Calculated properties

Compound, System, Functional, Remark, Result
amorphous In-Ga oxide (In:Ga = 1:2), "O atom (bonded to 1 In and 2 Ga; 3.79 Å from the defect) at an O vacancy with one H 3.4 Å away (charge +1; as H on metal; the missing O was bonded to 1 In and 3 Ga; the metals nearest to the vacant site are Ga at 1.8 Å, Ga at 2.0 Å, Ga at 2.2 Å, In at 2.7 Å and Ga at 3.3 Å)", HSE06 on r2SCAN geometries, "such values missed their lab check; a learned potential made the glass; the sign means little, as η is near 1", C_Q(¹⁷O) -5.07 MHz
amorphous oxide of In and Ga in the atomic ratio 1:5, "O atom (bonded to 3 Ga at 1.87 to 2.15 Å), defect-free, quenched sample 7", LAK on r2SCAN geometries, such values missed their lab check; a learned potential made the glass, C_Q(¹⁷O) 2.90 MHz
amorphous oxide of Ga and Zn in the atomic ratio 5:1, "O atom (bonded to 3 Ga; 2.62 Å from the defect) (the higher in coupling of 2 such) at interstitial H (charge -1; as H on metal; nearest metals Ga at 1.6 Å, Ga at 2.6 Å, Ga at 2.7 Å, Ga at 2.8 Å and Zn at 2.9 Å)", HSE06 on r2SCAN geometries, such values missed their lab check; a learned potential made the glass; usually not the lowest form at this charge, C_Q(¹⁷O) 5.30 MHz
amorphous In-Ga oxide (In:Ga = 2:1), "O atom (bonded to 3 In at 2.06 to 2.10 Å), defect-free, quenched sample 6", r2SCAN with semicore states, such values missed their lab check; a learned potential made the glass, C_Q(¹⁷O) 5.06 MHz
amorphous oxide of In and Ga in the atomic ratio 1:1, "O atom (bonded to 2 In and 2 Ga; 3.80 Å from the defect) at interstitial H (charge +1; as a hydroxyl; nearest metals Ga at 2.5 Å, In at 2.7 Å, In at 2.7 Å, Ga at 2.8 Å and In at 3.1 Å)", r2SCAN meta-GGA, such values missed their lab check; a learned potential made the glass, C_Q(¹⁷O) -2.84 MHz; η_Q 0.49
amorphous oxide of Ga and Zn in the atomic ratio 1:1, "O atom (bonded to 3 Zn at 1.90 to 1.93 Å), defect-free, quenched sample 6", r2SCAN with semicore states, such values missed their lab check; a learned potential made the glass, C_Q(¹⁷O) 3.34 MHz
amorphous oxide of Ga and Zn in the atomic ratio 1:2, "O atom (bonded to 2 Ga and 2 Zn; 2.89 Å from the defect) at an O vacancy with one H 2.8 Å away (charge -1; as H on metal; the missing O was bonded to 3 Ga; the metals nearest to the vacant site are Ga at 1.5 Å, Ga at 1.6 Å, Ga at 2.5 Å, Zn at 3.3 Å and Zn at 3.7 Å)", LAK on r2SCAN geometries, "such values missed their lab check; a learned potential made the glass; metals trap two of the electrons, and in HSE06 such forms are almost never as stable as charge +1", C_Q(¹⁷O) -3.16 MHz
amorphous oxide of In and Zn in the atomic ratio 1:1, "O atom (bonded to 2 In and 2 Zn; 3.18 Å from the defect) at interstitial H (charge -1; as H on metal; nearest metals In at 1.9 Å, In at 2.0 Å, In at 2.6 Å, In at 3.2 Å and In at 3.5 Å)", r2SCAN meta-GGA, "such values missed their lab check; a learned potential made the glass; usually not the lowest form at this charge; the sign means little, as η is near 1", C_Q(¹⁷O) 3.39 MHz; η_Q 0.96
amorphous oxide of Ga and Zn in the atomic ratio 1:5, "O atom (bonded to 2 Ga and 1 Zn; 4.00 Å from the defect) at interstitial H (charge -1; as H on metal; nearest metals Zn at 1.6 Å, Ga at 1.7 Å, Ga at 3.1 Å, Zn at 3.2 Å and Zn at 3.4 Å)", r2SCAN meta-GGA, such values missed their lab check; a learned potential made the glass; usually not the lowest form at this charge, C_Q(¹⁷O) 5.43 MHz; η_Q 0.81
"In-Ga-Zn oxide (amorphous, 3:2:1 metal atomic ratio)", "O atom (bonded to 1 In, 1 Ga and 1 Zn; 2.65 Å from the defect) at interstitial H (charge -1; as H on metal; nearest metals In at 1.8 Å, Ga at 2.5 Å, Zn at 2.7 Å, In at 3.0 Å and Ga at 3.1 Å)", HSE06 on r2SCAN geometries, such values missed their lab check; a learned potential made the glass; usually not the lowest form at this charge, C_Q(¹⁷O) 5.54 MHz
"In-Ga-Zn oxide (amorphous, 1:1:2 metal atomic ratio)", "O atom (bonded to 1 In and 2 Zn at 1.82 to 2.14 Å), defect-free, quenched sample 8", LAK on r2SCAN geometries, such values missed their lab check; a learned potential made the glass, C_Q(¹⁷O) 3.50 MHz
amorphous oxide of In and Ga in the atomic ratio 3:1, "O atom (bonded to 3 In; 2.67 Å from the defect) at interstitial H (charge +1; as a hydroxyl; nearest metals In at 2.6 Å, Ga at 2.6 Å, Ga at 2.7 Å, In at 2.9 Å and In at 2.9 Å)", HSE06 on r2SCAN geometries, such values missed their lab check; a learned potential made the glass, C_Q(¹⁷O) 1.80 MHz
amorphous Ga2O3, "O atom (neighbours Ga at 1.85 Å (which has 4 O), Ga at 1.87 Å (4 O), Ga at 1.95 Å (5 O); 3.12 Å from the defect) at an O vacancy (charge 0; the missing O was bonded to 3 Ga; nearest metals Ga at 1.6 Å, Ga at 1.7 Å, Ga at 1.8 Å, Ga at 3.2 Å and Ga at 3.4 Å)", LAK on r2SCAN geometries, such values missed their lab check; a learned potential made the glass, C_Q(¹⁷O) 5.91 MHz; η_Q 0.32
amorphous oxide of In and Zn in the atomic ratio 5:1, "O atom (bonded to 4 In at 2.15 to 2.20 Å), defect-free, quenched sample 7", LAK on r2SCAN geometries, "such values missed their lab check; a learned potential made the glass; the sign means little, as η is near 1", C_Q(¹⁷O) 1.92 MHz
"In-Ga-Zn oxide (amorphous, 1:4:1 metal atomic ratio)", "O atom (bonded to 2 Ga and 1 Zn; 2.85 Å from the defect) at an O vacancy (charge +2; the missing O was bonded to 2 Ga and 1 Zn; nearest metals Ga at 2.0 Å, Ga at 2.3 Å, Ga at 2.6 Å, Zn at 2.7 Å and In at 3.4 Å)", r2SCAN meta-GGA, such values missed their lab check; a learned potential made the glass; includes a lasting rearrangement of the glass, C_Q(¹⁷O) 5.28 MHz; η_Q 0.09
"In-Ga-Zn oxide (amorphous, 2:3:1 metal atomic ratio)", "O atom (bonded to 2 In and 1 Ga; 3.32 Å from the defect) at an O vacancy holding two H (charge +2; as one H on metal and a hydroxyl; the missing O was bonded to 1 In and 2 Ga; nearest metals Ga at 1.9 Å, In at 2.1 Å, Ga at 2.5 Å, In at 3.1 Å and Ga at 3.5 Å)", HSE06 on r2SCAN geometries, such values missed their lab check; a learned potential made the glass, C_Q(¹⁷O) 5.61 MHz